Calculated properties

We ran r2SCAN+rVV10 on the reaction PH3(g) + H* → PH2* + H2(g) (exchange with a surface group; the two bonds swap partners) at a surface Si atom on H/Si(001)-(2×1) with ε∥ = −1.5% (2.29 nm² cell) and found that its transition-state interatomic distance of the P–Si bond made in the reaction is 2.37 angstrom, its d(H–H) at the TS (bond formed) is 1.23 angstrom, its transition-state interatomic distance of the P–H bond broken in the reaction is 1.55 angstrom, its transition-state interatomic distance of the Si–H bond broken in the reaction is 1.78 angstrom and its lower bound on the TS imaginary frequency is 1392 cm⁻¹.